Computed values

Formula, Symmetry, System, Theory, Remark, Result
In4MnCaSe8, "R3m, No. 160", "S(Se) (next to 4 In), 1 in 16", DFT-PBEsol, -, density of states within about 0.4 eV of the Fermi level 0.185 states/eV per atom; spin polarisation near the Fermi level 42.47 %; net spin moment of the cell 9.473 μB; largest spin moment on one atom 4.150 μB
Ga4Co2RuY(10-10) slab, "R-3m, No. 166", 4.7 Å film, HSE12s, -, density of states within about 0.2 eV of the Fermi level 0.329 states/eV per atom; spin polarisation near the Fermi level 5.25 %; largest spin moment on one atom 2.052 μB
Al4NP2As, "Cm, No. 8", "neutral V(P) (site 2 of 2), 32-atom cell", DFT-PBEsol, -, mean outward shift of the defect site's first shell of neighbours -0.216 Å; largest shift of a host atom 0.370 Å
Mo4Nb, -, "(010) film, about 9 Å thick ({110} on the underlying cubic axes), with W for the outermost Mo", DFT-PBEsol, -, density of states within about 0.2 eV of the Fermi level 0.771 states/eV per atom
Ir4Y2Ge3Si, "P-4m2, No. 115", "neutral V(Ir) (site 3 of 3), 30-atom cell, from the pure elements", DFT-HSE06, doubtful: it includes the strain energy of another functional's geometry, defect formation energy 1.8 eV
α-copper indium diselenide, -, "Pt(In), 1 in 8", r2SCAN+D3(BJ)-ATM, -, calculated gap between filled and empty levels 0.000 eV
CoFeSi(010) slab, "Pnma, No. 62", 5.6 Å film, MACE-MPA-0 (machine-learned potential), -, surface energy 2.4 J/m2
L12 Cu3Au, -, "Ir(Cu), 1 in 24", DFT-PBEsol, doubtful, substitution energy 0.7 eV
HfAg2Cl6, -, sheet, DFT-PBEsol, -, calculated widest gap near the Fermi level 2.416 eV; calculated gap between filled and empty levels 2.416 eV
In3ZrHf3(0001) slab, "P6_3/m, No. 176", 7.5 Å film, DFT-PBEsol, -, work function 4.3 eV
SnCa6O8, "Fm-3m, No. 225", "Ga(Sn), 1 in 4", DFT-r2SCAN, -, net spin moment of the cell 0.999 μB; largest spin moment on one atom 0.128 μB
NiSO4, Cmcm, "neutral Ni interstitial, 36-atom cell", N12, not the ground state, net spin moment of the cell 12 μB; largest spin moment on one atom 1.476 μB
W3CoB3, Cmcm, "Nb substituting for W (15-fold site), 1 in 18", DFT-r2SCAN, -, substitution energy -0.8 eV
Nb14PtSn, Cmmm, "neutral Sn-on-Nb antisite (site 5 of 6), 32-atom cell", DFT-PBEsol, -, density of states within about 0.4 eV of the Fermi level 0.909 states/eV per atom
TaSiTe, "P4/nmm, No. 129", -, rVV10, without LO-TO splitting, top optical phonon 386 cm-1
SnGeSSe3, "Cm, No. 8", -, r2SCAN+D3(BJ), -, mean spacing of the layers 6.133 Å